{"formula": "reaction Ru(C6H6)(tmm)(g) + 4 CH3CH2OH(g) → Ru(s) + 4 CH3CHO(g) + 5 C2H4(g)", "case": "tmm: trimethylenemethane", "xc": "ωB97M-V with measured sublimation enthalpies", "remark": "this method missed its lab check", "ΔHr at 298 K [eV]": 2.11}
{"formula": "the reaction Mo((CH3)3CN)2(N(CH3)2)2(g) + 4 N2H4(g) → Mo(s) + 12 HCN(g) + 17 H2(g)", "xc": "ωB97M-V with measured sublimation enthalpies", "remark": "this method missed its lab check", "ΔHr at 298 K [eV]": 14.39}